Simulation summary

Crystal & Case & Functional & Remark & Result \\
\hline
GaAs & copper-hydrogen pair (Cu_{Ga}–H_{i}), total spin moment of 1 μB in the 0 charge state and 0 μB in the -1 charge state & r²SCAN & depends on the cell's size; such values missed their lab check & emission bandwidth at 0 K for electron capture by a center of charge 0 0.08 eV; PL FWHM (0 K, hole capture, initial charge -1) 0.07 eV \\
one Mg adatom at the A step of Ti(0001), the step with a square microfacet & - & PBEsol & - & step attachment energy at the ascending step edge, relative to the terrace (negative if bound to the step) -0.267 eV \\
(101) surface of α-cristobalite SiO2 with 4.9 Q³ silanols/nm² & band of the symmetric Sn-N stretch of N bonded to two C and Sn (mixed with the skeletal bend at N bonded to two C and Sn; one mode per cell) at the reacting site after the step O-SiMe3* + Sn(NMe2)4 → O-Sn(NMe2)3* + SiMe3(NMe2) (earlier: SiMe3(NMe2) binds at O-H and loses NMe2 as HNMe2), lateral cell size 1.6 nm² & r²SCAN+rVV10 & the product may have lower forms & d_avg of the bonds involved in the stretching mode 2.049 Å; longitudinal Cartesian force constant between the bonded atoms 12.9 eV/Å²; band composition (share of the assigned motion) 45 % \\
aqueous cleavage of the Si-O bond of Si(C(CH3)3)(OH)2-OSiH3 (a cluster model of a low-k film or a silane's monolayer) by acid hydrolysis with H3O⁺ & extra explicit waters: 3, etchant: 1 M, mechanism: associative & PBE0-D3(BJ)/SMD//B3LYP-D4 & this method missed its lab check; the change with temperature is unreliable; probably too high, as the hydronium must stay beside the bond & per-bond log10 TST rate (rate in s⁻¹) for 1 M etchant at T = 80 °C -4.5; per-bond log10 TST rate (rate in s⁻¹) for 1 M etchant at T = 160 °C -3.2 \\
SiHCl2 adsorbed on Si-terminated IrSi(011) (axes b < a < c) with 5.1 F per nm² adsorbed beforehand & simulation cell of 1.57 nm² in the surface plane & RPBE//rev-vdW-DF2 & the same calculation in rev-vdW-DF2 missed its lab check on clean surfaces & reaction energy to form it from the gases HCl, SiH4 and H2 -1.49 eV \\
baddeleyite-type HfO2 & niobium-nitrogen pair (Nb_{Hf}–N_{i}), charge +1, spin 1/2, about C1 symmetry, nucleus: Nb with 7 O at 1.98 to 2.29 Å and 1 N at 2.09 Å, part of the defect, 2.09 Å from the atom with the most spin & HSE06 & this charge is never the stable one & Voronoi spin population of the atom -0.025 electrons; spin-up minus spin-down s occupation in the atom's PAW sphere -0.001 electrons; local p-channel spin population (PAW-sphere projection) -0.001 electrons; d-projected spin magnetization within the atom's PAW sphere -0.027 electrons \\
bare (-111) surface of monoclinic ZrO2 & Al atom (bonded to 3 Cl, and to O of the surface) of intact adsorbed AlCl3, θ = 0.75 nm⁻² & HSE06 ΔSCF on r²SCAN+rVV10 geometries & its lab check passed, but had no case like this; its calibration, in a metal, may not carry over; at best metastable, as a reacted form is lower & Al 2p3/2 binding energy (referenced to the vacuum level of the adsorbate-free surface, calibrated to one measured line) 79.71 eV \\
one Ir adatom at the A step of Ag(111), the step with a square microfacet & - & RPBE & the same calculation in r2SCAN+rVV10 missed its lab check on metal adatoms; the adatom is metastable, as it's lower once it enters or rearranges the surface & adatom adsorption energy at the lower step edge, referenced to the isolated atom (negative if bound) -3.698 eV \\
nitrogen vacancy near the Al2O3/GaN(0001) interface & 4.1 Å deep in GaN, interface 1, Ga-face (0001) GaN/Al2O3 & TASK & one site in one model; the same calculation in HSE06 missed its lab check & ε(+1/0) − E_VBM, GaN 2.52 eV; ε(0/-1) − E_VBM, GaN 2.56 eV \\
hydroxylated bixbyite In2O3(111), with 3.4 bridging OH per nm² & Sn atom (in C4H13N2OSn; bonded to O and 2 N, and to 2 O of the surface) of the adsorbed product of the step O-Sn(NMe2)3* + H2O → O-Sn(NMe2)2(OH)* + HNMe2 (earlier: Sn(NMe2)4 binds at O-H and loses NMe2 as HNMe2), coverage 0.56 per nm² & r²SCAN ΔSCF on r²SCAN+rVV10 geometries & its lab check passed, but had no case like this; its calibration, in a metal, may not carry over; the product may have lower forms & Sn 3d5/2 binding energy (referenced to the vacuum level of the adsorbate-free surface, calibrated to one measured line) 490.38 eV \\
Ga2O3 with an amorphous structure & Ga atom (with a share of the trapped electrons; neighbours O at 1.91, 1.91 and 1.94 Å; nearest metal Ga at 2.45 Å; 1.66 Å from the defect) at an O vacancy holding one H (charge -1; as H on metal; the missing O was bonded to 3 Ga; nearest metals Ga at 1.5 Å, Ga at 1.7 Å, Ga at 2.0 Å, Ga at 3.1 Å and Ga at 3.3 Å) & r²SCAN & a learned potential made the glass; metals trap two of the electrons & defect-induced increase in the s-electron population of the atom's sphere 0.08 \\
dissociation of adsorbed H2 into 2 H adatoms on Ir(111) with CO preadsorbed at 7.8 nm⁻² & simulation cell of 1.03 nm² in the surface plane & rev-vdW-DF2 & DFT didn't follow the whole path & H–H distance at the transition state (breaking bond) 0.77 Å; magnitude of the TS imaginary frequency with the slab atoms held fixed 379 cm⁻¹; transition-state net Bader charge of the adsorbate 0.03 e; ZPE correction to the forward barrier 0.02 eV \\
Si42C10O64 model of amorphous silicon oxycarbide containing 9 at.% carbon and no hydrogen & reaction Si-O + HBr → Si-Br + H-O of one molecule with one Si-O bond, one site picked for a low-lying TS, d(Si–O) = 1.68 Å, ∠Si–O–Si = 125°, attacked Si bound to 3 O + 1 C, leaving O to 2 Si & r²SCAN+rVV10 & the glass is a bond-switching model & calculated band gap at Γ of the host cell before the molecule is added 5.45 eV; calculated supercell band gap at Γ with the unreacted molecule nearby 5.20 eV; calculated Γ-point band gap of the cell at the transition state 4.06 eV; calculated product-state energy gap of the cell at the Gamma point 5.31 eV \\
gaseous Ag(CO) & name: carbonylsilver & G0W0@ωB97X-D3(BJ)//ωB97X-D3(BJ) & not checked against measurements & binding energy of occupied level 7, counted from the highest, with levels of like energy grouped 35.7 eV \\
insertion SiH(CH3)3(g) + GeH2(g) → CH3GeH2SiH(CH3)CH3(g) & - & transition-state theory with Eckart tunneling on ωB97M-V//ωB97X-D3(BJ) & this method missed its lab check on rates; may be far slower at low pressure & log10(k∞/k_coll) at 100 °C -15.4; log10(k∞/k_coll) at 200 °C -13.2; log10(k∞/k_coll) at 300 °C -11.7; log10(k∞/k_coll) at 400 °C -10.6 \\
an antiparallel bilayer of H-WTe2 on PtS2 in AbC AcA stacking & sites lettered from the bottom, anions in capitals, strained to a common lattice & optB86b-vdW & not checked against measurements & potential step (top vacuum minus bottom vacuum) 502.1 mV; interlayer shear mode of rigid layers 20.5 cm⁻¹; layer-breathing phonon frequency with the layers treated as rigid 26.9 cm⁻¹ \\